Computed values

PBE+D3(BJ) predicts that CaMg2Sb2 (P-3m1) has a computed bandgap energy of 0.75 eV. DFT (PBE) predicts that cubic Pb<sub>2</sub>ZnReO<sub>6</sub> (#225) (on the lattice of Ba2ZnReO6) has a computed bandgap energy of 0.00 eV. DFT (PBEsol) predicts that cubic CuRuRhNi (#216) (on the lattice of CuRuCoNi) has a computed bandgap energy of 0.00 eV. DFT (PBEsol) gives M'-LuTaO4 (P2/c) a computed bandgap energy of 3.98 eV. HSE06 hybrid DFT predicts that tetragonal InBP<sub>2</sub> (#115) (+3% biaxial strain in the (001) plane) has a computed bandgap energy of 1.15 eV. AM05 gives MnCoNi6 (Pmm2) (+4.5% uniaxial strain along [001]) a computed bandgap energy of 0.00 eV. PBE0 predicts that trigonal ScCu<sub>2</sub>InO<sub>4</sub> (#164) has a computed bandgap energy of 2.70 eV. DFT (PBEsol) gives hexagonal LaNi<sub>4</sub>Au (#187) a computed bandgap energy of 0.00 eV. r2SCAN meta-GGA gives tetragonal YNi<sub>2</sub>B<sub>2</sub>C (#139) (at 3 GPa) a computed bandgap energy of 0.00 eV. In the lab, YNi2B2C (I4/mmm) at ambient pressure shows a band gap of 0 eV (a metal, no gap). revTPSS predicts that monoclinic MnGeSb<sub>2</sub>TeSe<sub>4</sub> (#8) has a computed bandgap energy of 0.00 eV. GW (G0W0 from PBE) gives orthorhombic MgZnO<sub>2</sub> (#31) a computed bandgap energy of 3.49 eV. Measurements on Mg0.5Zn0.5O (alloy) find a band gap of 4.5 eV (film, metastable solid solution). r2SCAN meta-GGA predicts that monoclinic ZnN<sub>4</sub>H<sub>8</sub>Br<sub>2</sub> (#12) has a computed bandgap energy of 5.02 eV.